Simulation summary

## trigonal PdScY (P31m), neutral Sc vacancy, 27-atom simulation cell, with respect to the elemental phases
PBEsol results
defect formation enthalpy ΔHf: 1.6 eV

## tetragonal Al₃FeSi₂ (I4cm), neutral Fe vacancy, 24-atom simulation cell, with respect to the elemental phases
HSE06 results
remark: doubtful: it includes the strain energy of another functional's geometry
defect formation enthalpy ΔHf: 1.9 eV

## tetragonal Ga₂AgSe₄ (P4̄2m), neutral Ga vacancy, 28-atom simulation cell, with respect to the elemental phases
r2SCAN results
defect formation enthalpy ΔHf: 4.0 eV

## monoclinic Al₂Mg₂CaN₄ (Cm), neutral Ca antisite on the Mg site (4-fold site), 27-atom simulation cell, with respect to the elemental phases
r2SCAN results
defect formation enthalpy ΔHf: 0.9 eV

## W3MoS6Te2 (P3m1), neutral Te vacancy (next to 3 W), 36-atom cell, from the pure elements
r2SCAN+D3(BJ) results
defect formation enthalpy ΔHf: 1.5 eV

## trigonal Zn₅HgS₆ (P3m1), neutral Hg antisite on the Zn site (site 4 of 5), 48-atom simulation cell, with respect to the elemental phases
PBEsol results
defect formation enthalpy ΔHf: 1.4 eV

## HgGa2S2Se2 (C2), neutral Li interstitial, 35-atom cell, from the pure elements
HSE06 results
remark: doubtful: it includes the strain energy of another functional's geometry
defect formation enthalpy ΔHf: -0.7 eV

## triclinic Al₉NiMo₂ (P1), neutral Al antisite on the Mo site (next to 9 Al and 3 Ni), 36-atom simulation cell, with respect to the elemental phases
HSE06 results
remark: doubtful: it includes the strain energy of another functional's geometry
defect formation enthalpy ΔHf: -0.6 eV

## tetragonal Y₂SiS (I4₁/amd), neutral S self-interstitial, 32-atom simulation cell, with respect to the elemental phases
PBEsol results
defect formation enthalpy ΔHf: 0.3 eV

## cubic Sc₇YN₈ (Fm3̄m), neutral N vacancy (next to 6 Sc), 32-atom simulation cell, with respect to the elemental phases
r2SCAN results
remark: doubtful
defect formation enthalpy ΔHf: 3.8 eV

## rhombohedral Ti₂SbTe₂ (R3̄m), neutral Te self-interstitial, 35-atom simulation cell, with respect to the elemental phases
TM results
remark: doubtful: it includes the strain energy of another functional's geometry
defect formation enthalpy ΔHf: 1.5 eV

## monoclinic ZnPd₂Sr (C2/m), neutral Zn antisite on the Pd site, 36-atom simulation cell, with respect to the elemental phases
PBEsol results
defect formation enthalpy ΔHf: 0.7 eV

## trigonal Sn₂PtSc₆ (P31m), neutral Pt self-interstitial, 27-atom simulation cell, with respect to the elemental phases
r2SCAN-L results
remark: doubtful: it includes the strain energy of another functional's geometry
defect formation enthalpy ΔHf: -0.6 eV

## tetragonal NiRb₂F₄ (I4/mmm), neutral Rb vacancy, 28-atom simulation cell, with respect to the elemental phases
r2SCAN results
defect formation enthalpy ΔHf: 4.9 eV

## triclinic Mo₂WSn₂S₁₀ (P1), neutral W antisite on the Mo site, 30-atom simulation cell, with respect to the elemental phases
LDA results
remark: doubtful: it includes the strain energy of another functional's geometry
defect formation enthalpy ΔHf: 0.1 eV

## orthorhombic In₂Pt₅ (Cccm), neutral In antisite on the Pt site (site 1 of 3), Pt-rich limit, 28-atom supercell
r2SCAN results
defect formation enthalpy ΔHf: 1.5 eV